Simulation summary

Crystal & Symmetry & Theory & E above hull [meV atom⁻¹] & Atomization energy per atom [eV atom⁻¹] & Density [g/cm³] & Formation energy with SOC [eV atom⁻¹] \\
\hline
cubic HgRh$_2$S$_4$ & Fd$\bar{3}$m & r2SCAN meta-GGA & 0.0 & 3.85 & 6.67 & -0.550 \\